| crystal | case | functional | remark | ΔE$_{mix}$ vs. isostructural 2D GeBiSbSe$_4$ and 2D SnBiSbSe$_4$ [meV/atom] |
|---|---|---|---|---|
| SnGe$_2$Bi$_3$Sb$_3$Se$_{12}$ | sheet | MACE-MPA-0 (machine-learned potential) | doubtful: the cell and its end members may not have kept one structure | -0.928 |